DFT results

According to r2SCAN meta-GGA, the (0001) surface of Ba3MgTa2O9 (P-3m1) (ending in half a plane of Mg over Ba) has an outer atoms move out from slab middle (Mg) of -0.56 Å.

At the r2SCAN meta-GGA level, the (101) surface of CaAuGa (Pnma) (ending in Ca2Au over Ga) shows a surface energy of 0.74 J/m2.

According to r2SCAN meta-GGA, NdP₅(110) (P2₁/m, monoclinic) (terminated by half a plane of P, with P and P beneath, from the bulk band edges) (remark: 4f levels left out) has an ionization potential of 4.95 eV.

According to r2SCAN with HSE06 band edges, a beryllium-on-aluminum substitution (Be_Al) in Rh2O3(II)-type Al₂O₃ (growth conditions most conducive to defect formation) (remark: further charges may be stable) has a formation energy with Fermi level in mid gap of 2.23 eV.

According to r2SCAN meta-GGA, BRh₆Ti₂(111) (Fm3̄m, cubic) (TiRh₃-terminated, with B beneath) has a tensile surface stress averaged over directions of 1.1 N/m.

At the r2SCAN+rVV10 with HSE06 band edges level, a strontium-on-silver substitution (Sr_Ag) in Ag₂HgSe₄Sn (Pmn2₁, orthorhombic) (growth conditions most conducive to defect formation) shows a formation energy with Fermi level at valence band top (charge +1) of 0.56 eV and a formation energy with Fermi level at valence band top (charge 0) of 0.99 eV.

According to r2SCAN+rVV10, Ag₂GeMgTe₄ (I4̄2m, tetragonal) has a calculated least direct gap of 0.35 eV and a calculated band gap with spin-orbit coupling of 0.16 eV.

According to r2SCAN+rVV10, CaNi₂Y (R3m, rhombohedral) has a site moments (Y) of -0.03 μB.